compound	system	method	remark	ΔEST (singlet minus triplet) [kJ/mol]
gaseous CuO(hfac)	hfac: hexafluoroacetylacetonate	PBE0-D3(BJ)//ωB97X-D3(BJ)	the singlet is spin-contaminated, so the true gap may be twice this	24.1
gaseous RuHCl4I	-	r²SCAN-D4//ωB97X-V	the singlet is spin-contaminated, so the true gap may be twice this; spin-contaminated; a species has a lower, rearranged form	69.3